1. Ba4O12PbSn3 (Im-3m, #229), neutral Li_i defect, 40-atom supercell, referenced to the pure elements: r2SCAN+SOC (remark: doubtful: it includes the strain energy of another functional's geometry) defect formation enthalpy ΔH_f -0.2 eV
2. (100) Al2BaTe4 surface (P4/nbm, #125), film thickness 8.4 Å: r²SCAN EA 3.3 eV
3. CuSb2Yb, (100) thin film, around 13 angstroms thick, outermost ytterbium swapped out for yttrium: r²SCAN E_vac − E_F 4.1 eV
4. Ti3Pd5 (P4/mmm), Cd substituting for Pd (next to 2 Pd and 8 Ti), 1 in 20: HISS N(E) within ~0.4 eV of E_F 0.420 states/eV per atom
5. TiTe2 (P63mc), neutral H interstitial, 24-atom cell, Te-rich: r2SCAN+D3(BJ) defect formation enthalpy ΔH_f 0.9 eV
6. MoS3TeV (P3m1, #156): rVV10 formation energy -0.7 eV/atom
7. Ga3NbTi4 (I4/mmm, #139): vdW-DF2 (remark: doubtful: it includes the strain energy of another functional's geometry) formation energy -0.2 eV/atom
8. B1 scandium(III) nitride, Ti_Sc defect, substitution level 1/16: r²SCAN substitution energy 0.4 eV
9. Rb5AuO2Te (P4/mmm): MACE-MPA-0 (machine-learned potential) modulus of rigidity (Hill average) 10.10 GPa, Young's modulus E in the Hill approximation 26.12 GPa, C11 38.21 GPa, C12 8.93 GPa, C13 12.13 GPa, C33 48.61 GPa
10. Na2PtS2 (Immm, #71): PET-OMat-S+D3(BJ) (machine-learned potential) bulk modulus B_0 50 GPa
11. Mn2Fe (C2/m), (100) surface, 4.3 Å film: r²SCAN N(E) within ~0.2 eV of E_F 1.401 states/eV per atom
12. (10-10) GaSn2Y6 surface (P-62m, #189), film thickness 7.1 Å: r²SCAN average nearest-neighbor distance 3.021 Å, film thickness t from the outermost nuclear positions 5.396 Å, minimum distance between any two atoms 2.973 Å
13. AlC3Ta4 (P63/mmc, #194), Cd_Al defect, 16.7% Cd-doped: HSE N(E) within ~0.4 eV of E_F 0.238 states/eV per atom
14. Fe2Ga2S5, free-standing 2D crystal: r²SCAN (remark: doubtful: the cells may be in different spin or electronic states, so their differences needn't come from the stated change) N(E) within ~0.4 eV of E_F 0.148 states/eV per atom
15. GaO6Sc3 (R-3, #148), Ge_Ga defect (site 1 of 2), substitution level 1/4: r2SCAN+rVV10 substitution energy 3.0 eV
16. (010) SiW2 surface (Fddd, #70), film thickness 8.4 Å: HISS (remark: doubtful: it includes the strain energy of another functional's geometry) surface energy σ 3.1 J m-2
17. Br6CrCs2Li (P-3m1, #164): GGA-PBEsol mean atomic volume 30 Å^3/atom
18. delafossite silver indium oxide, Bi_Ag defect, substitution level 1/7: HSE calculated largest eigenvalue gap in the neighborhood of the Fermi level 0.944 eV, calculated HOMO-LUMO gap 0.471 eV, total spin moment per cell 2 Bohr magnetons; vs experimental value: undoped AgInO2 (α, delafossite, R-3m): band gap = 1.92 eV
19. CdHgS5Zn3 (Pm, #6): SevenNet-l3i5 (machine-learned potential) mean atomic volume 23 Å^3/atom
20. (100) CsLiPbSe2 surface (C2/m, #12), film thickness 7.6 Å: r2SCAN+rVV10 surface energy σ 0.1 J m-2
21. Nb2Se9 (C2/c, #15), neutral V_Se defect (site 5 of 5), supercell size: 44 atoms, chemical potential limit: Se-rich: optB88-vdW (remark: doubtful: it includes the strain energy of another functional's geometry) defect formation enthalpy ΔH_f 0.9 eV
22. Cd3MgSe4 (P-43m, #215), Bi_Se defect, substitution level 1/16: GGA-PBEsol substitution energy 2.9 eV
23. Au2Co2HfTi3 (Cm, #8): BEEF-vdW N(E) within ~0.4 eV of E_F 0.888 states/eV per atom
24. Cu2GeP2SiZr2 (P-4m2, #115), neutral P_Cu defect (site 2 of 2), 32-atom supercell: GGA-PBEsol N(E) within ~0.4 eV of E_F 0.278 states/eV per atom
25. (110) Ag3Al3Cu surface (I4mm, #107), film thickness 8.4 Å: HISS calculated band gap 0.0 eV
26. (010) Al5BaPd2 surface (Immm, #71), film thickness 11.0 Å: HSEsol N(E) within ~0.2 eV of E_F 0.337 states/eV per atom
27. Sr8Ag (I4/mmm), (100) surface, 6.8 Å film: r2SCAN+SOC E_vac − E_F 2.7 eV
28. SrLaAu3 (Cmcm), (010) surface, 14.3 Å film: r²SCAN calculated band gap 0.0 eV
29. (110) AgPdSr2 surface (P4/mmm, #123), film thickness 5.3 Å: GGA-PBEsol surface energy σ 0.5 J m-2
30. Co5Cu2Al7 (P4/mmm), Zn substituting for Al (site 1 of 4), 14.3% Zn: GGA-PBEsol N(E) within ~0.4 eV of E_F 0.427 states/eV per atom
31. Ge2NiSr (P2/m, #10), neutral Ni_i defect, 32-atom supercell, referenced to the pure elements: r2SCAN+rVV10 defect formation enthalpy ΔH_f 1.1 eV
32. MoTa3W2 (Cmmm, #65), neutral V_W defect (site 3 of 3), 36-atom supercell, referenced to the pure elements: PET-OMat-S (machine-learned potential) defect formation enthalpy ΔH_f 3.2 eV